Simulation summary

We ran PBE on Mo2WNb (Fm-3m) and found that its electronic density of states near the Fermi level (within about 0.2 eV) is 0.496 states/eV per atom and its average electron speed at the Fermi level is 6.871 10⁵ m/s.
We ran r²SCAN on NbTaCSi (R3m) (at 5 GPa) and found that its electronic density of states near the Fermi level (within about 0.2 eV) is 0.627 states/eV per atom and its average electron speed at the Fermi level is 5.161 10⁵ m/s.
We ran r²SCAN on CuPt-ordered Ga2AsSb (R3m) and found that its electronic density of states near the Fermi level (within about 0.2 eV) is 0.011 states/eV per atom.
When Ti2Ta2Si3Ge (Pm) is calculated with PBEsol, the electronic density of states near the Fermi level (within about 0.2 eV) is 0.439 states/eV per atom.
We ran r²SCAN on Sr2HfRuO6 (I4/m) and found that its electronic density of states near the Fermi level (within about 0.2 eV) is 0.265 states/eV per atom, its spin polarisation of the electronic states near the Fermi level is -100 % and its largest local magnetic moment (spin contribution) is 1.448 μ_B.
When Ge (Ia-3) is calculated with PBEsol, the electronic density of states near the Fermi level (within about 0.2 eV) is 0.241 states/eV per atom.
We ran PBEsol on TaNbSe5 (I4mm) and found that its electronic density of states near the Fermi level (within about 0.2 eV) is 0.522 states/eV per atom.
We ran AM05 on Sn2CuAg2Ni3 (Pmm2) and found that its electronic density of states near the Fermi level (within about 0.2 eV) is 0.526 states/eV per atom.
We ran PBEsol+SOC on RuNiAl2 (P4/mmm) (+0.8% biaxial strain in the (001) plane) and found that its electronic density of states near the Fermi level (within about 0.2 eV) is 0.352 states/eV per atom and its average electron speed at the Fermi level is 5.209 10⁵ m/s.
We ran rev-vdW-DF2 on MoWN2 (P3m1) (+5.4% shear strain between [11-20] and [1-100]) and found that its electronic density of states near the Fermi level (within about 0.2 eV) is 0.363 states/eV per atom.
We ran PBE on NbWGeSi3 (Amm2) (+2.4% biaxial strain in the (100) plane) and found that its electronic density of states near the Fermi level (within about 0.2 eV) is 0.280 states/eV per atom, its strain energy per atom is 23.25 meV per atom and its mean biaxial stress (tension positive) is 9.896 GPa.
When Pb5C4Ge (R3m) (at 2 GPa) is calculated with r²SCAN, the electronic density of states near the Fermi level (within about 0.2 eV) is 0.180 states/eV per atom.
We ran PBEsol on TiVSi4 (Amm2) (+1.2% biaxial strain in the (001) plane) and found that its electronic density of states near the Fermi level (within about 0.2 eV) is 0.518 states/eV per atom, its strain energy per atom is 3.961 meV per atom and its mean biaxial stress (tension positive) is 4.049 GPa.
When Ni2LaP2 (I4/mmm) is calculated with SCAN (remark: doubtful: it relaxed to a cell whose proportions differ from the given one's by over 8%), the electronic density of states near the Fermi level (within about 0.2 eV) is 0.578 states/eV per atom.
When NbAu3S2Te2 (Cmm2) is calculated with r2SCAN+rVV10, the electronic density of states near the Fermi level (within about 0.2 eV) is 0.204 states/eV per atom.
We ran MS2 on zinc-blende GaBi (F-43m) (+1.6% uniaxial strain along [001], other dimensions held) (remark: doubtful: the k-mesh, or the interpolation on it, may be too coarse) and found that its electronic density of states near the Fermi level (within about 0.2 eV) is 0.106 states/eV per atom.
When Mn (Im-3m) is calculated with PW91 (remark: not the ground state), the electronic density of states near the Fermi level (within about 0.2 eV) is 1.999 states/eV per atom, the average electron speed at the Fermi level is 2.574 10⁵ m/s, the spin polarisation of the electronic states near the Fermi level is 58.45 %, the shear modulus (VRH average) is 49.75 GPa, the Hill-averaged Young's modulus is 139.9 GPa and the stiffness matrix element C11 is 257.7 GPa. Measurements on Mn (I-43m) find a shear modulus of 79.43 GPa. Measurements on Mn (complex cubic, I-43m) find a Young's modulus of 191 GPa (polycrystal).
We ran PBEsol on SnGaFe6 (P-6m2) (spins ferromagnetic) and found that its electronic density of states near the Fermi level (within about 0.2 eV) is 0.541 states/eV per atom, its spin polarisation of the electronic states near the Fermi level is -26.05 % and its largest local magnetic moment (spin contribution) is 2.164 μ_B.
When Ni5Lu (P6/mmm) (+2.25% shear strain between [0001] and [11-20]) is calculated with RPBE, the electronic density of states near the Fermi level (within about 0.2 eV) is 0.995 states/eV per atom, the spin polarisation of the electronic states near the Fermi level is -40.09 % and the largest local magnetic moment (spin contribution) is 0.390 μ_B.
When V2Nb3N5 (I4/mmm) (-1.5% biaxial strain in the (001) plane) is calculated with PBEsol, the electronic density of states near the Fermi level (within about 0.2 eV) is 0.646 states/eV per atom, the spin polarisation of the electronic states near the Fermi level is 18.55 %, the largest local magnetic moment (spin contribution) is 0.741 μ_B, the strain energy per atom is 10.07 meV per atom and the mean biaxial stress (tension positive) is -11.11 GPa.
We ran PBEsol on Cd3SnS4 (Cmmm) (on the lattice of SnGe3S4) and found that its electronic density of states near the Fermi level (within about 0.2 eV) is 0.144 states/eV per atom.
We ran PBEsol on SnV3 (P6_3/mmc) (on the lattice of Ti3Sn) and found that its electronic density of states near the Fermi level (within about 0.2 eV) is 1.439 states/eV per atom.
We ran r²SCAN on Ni2LuB2C (I4/mmm) (+1.5% uniaxial strain along [110]) and found that its electronic density of states near the Fermi level (within about 0.2 eV) is 0.474 states/eV per atom.
We ran PBE on NbTaC2 (P-6m2) (on the lattice of TaNbN2) and found that its electronic density of states near the Fermi level (within about 0.2 eV) is 0.495 states/eV per atom and its average electron speed at the Fermi level is 4.568 10⁵ m/s.
When CdSnSe2 (P4/mmm) is calculated with PBE, the electronic density of states near the Fermi level (within about 0.2 eV) is 0.198 states/eV per atom.
When MoVN2 (P-3m1) (+3% biaxial strain in the (0001) plane, other dimensions held) is calculated with WC, the electronic density of states near the Fermi level (within about 0.2 eV) is 0.510 states/eV per atom, the average electron speed at the Fermi level is 4.532 10⁵ m/s, the strain energy per atom is 38.36 meV per atom and the mean biaxial stress (tension positive) is 21.27 GPa.
When CrNi4 (I4/m) is calculated with r²SCAN, the electronic density of states near the Fermi level (within about 0.2 eV) is 1.167 states/eV per atom.
When B2 AlCo (Pm-3m) (on the lattice of CoFe) is calculated with LDA, the electronic density of states near the Fermi level (within about 0.2 eV) is 0.379 states/eV per atom, the average electron speed at the Fermi level is 3.476 10⁵ m/s and the largest local magnetic moment (spin contribution) is 0.000 μ_B.
We ran PBE on PbMgCa2Ge2 (P-4m2) (-1.2% biaxial strain in the (110) plane) (remark: doubtful) and found that its electronic density of states near the Fermi level (within about 0.2 eV) is 0.202 states/eV per atom.
We ran PBE on TiVCo2 (Pmm2) (+2.4% biaxial strain in the (001) plane, other dimensions held) and found that its electronic density of states near the Fermi level (within about 0.2 eV) is 1.406 states/eV per atom, its average electron speed at the Fermi level is 2.187 10⁵ m/s and its mean biaxial stress (tension positive) is 9.280 GPa.
When PdNi3Si4 (Pm) is calculated with WC, the electronic density of states near the Fermi level (within about 0.2 eV) is 0.260 states/eV per atom.
When PdPt3GeSi3 (Pm) (+2% uniaxial strain along [010]) is calculated with r²SCAN, the electronic density of states near the Fermi level (within about 0.2 eV) is 0.229 states/eV per atom, the strain energy per atom is 2.764 meV per atom and the stress along the uniaxial loading direction (positive for tension) is 2.939 GPa.